First-principles data

Formula & Symmetry & System & Method & Remark & Result \\
\hline
NiBaF$_6$ & R-3m, rhombohedral & - & hybrid DFT (HSE06) & - & theoretical lowest direct bandgap 4.07 eV \\
BaAg2GeTe4 & I-42m & - & hybrid DFT (HSE06) & - & theoretical lowest direct bandgap 0.32 eV; volumetric mass density 5.88 g/cm³; ΔE vs. competing phases 6 meV/atom \\
ReDy$_6$O$_{12}$ & P2$_1$/c, monoclinic & - & DFT (PBEsol) & 4f moments left out; the magnetic order is undecided & net spin moment 0.05 μ_B/atom \\
InSbTeSe$_2$ & R3m, rhombohedral & - & DFT (r2SCAN) & - & elastic shear modulus 11 GPa; tensile modulus 30 GPa \\
BeGeN2 & Pna21 & temperature: 300, mass of: Be, mass: 72.6 & Boltzmann equation in r²SCAN, with Be's mass set to 72.6 & - & wave-like tunneling fraction of the lattice thermal conductivity at 300 K from the Boltzmann transport equation in r2SCAN with the mass of one element altered 0.37 %; relative weight of four-phonon processes in the scattering of heat-conducting phonons at 300 K after changing the mass of one atomic species (r2SCAN Boltzmann transport) 2.3 %; mean free path above which phonons carry half of the heat at 300 K (Boltzmann transport equation, r²SCAN, altered mass for one element) 200.7 nm; κ$_L$ along a at 300 K (BTE, r2SCAN, one element's mass modified) 53.36 W/(m·K); phonon thermal conductivity along the b axis at T = 300 K from r²SCAN Boltzmann transport calculations with the mass of one atomic species modified 56.21 W/(m·K); c-axis lattice thermal conductivity at 300 K from the Boltzmann transport equation in r2SCAN with the atomic mass of one element altered 56.28 W/(m·K) \\
AlGaAu$_2$S$_4$ & P2/m, monoclinic & - & r²SCANh & without LO-TO splitting & highest-frequency Γ mode without LO–TO splitting 450 1/cm \\
Cu$_3$LaSr$_2$O$_6$ & Cmcm, orthorhombic & - & DFT (r2SCAN) & the magnetic order is undecided & maximum local moment m$_{max}$ 0.47 Bohr magnetons; magnetization 0.13 T; abs((N_↑ − N_↓)/(N_↑ + N_↓)) at E$_F$ 99 %; ferromagnetic stabilization energy relative to the lowest competing magnetic order 0.0 meV per magnetic atom \\
SrCs$_3$SiSe$_2$S$_2$I & P2$_1$/c, monoclinic & - & DFT (r2SCAN) & - & net spin moment 0.00 μ_B/atom \\
SbS2 & C2/m & - & hybrid DFT (HSE06) & - & theoretical lowest direct bandgap 2.09 eV \\
HgSrO$_2$ & R-3m, rhombohedral & - & HSE06 with spin-orbit coupling where it matters, over all directions & - & electron band mass 0.78 mₑ \\
CaC6 & Cmmm & - & DFT (r2SCAN) & - & volume per atom 9.8 A^3/atom \\
Sm2Zr3O9 & C2 & - & hybrid DFT (HSE06) & 4f levels left out & theoretical electronic band gap 5.48 eV \\
AlAcLi$_2$S$_4$ & P3$_1$21, trigonal & - & DFT (r2SCAN) & - & volume per atom 21.7 A^3/atom \\
ZrTc4Ge3 & Im-3m & - & DFT (r2SCAN) & - & net spin moment 0.00 μ_B/atom \\
Ge3Te4 & R-3m & - & r²SCAN+rVV10 & - & E$_f$ -0.03 eV/atom \\
Zr$_2$ScYN$_4$ & R-3m, rhombohedral & - & anisotropic Eliashberg theory in PBEsol & - & anisotropic Eliashberg T$_c$ 1.2 K \\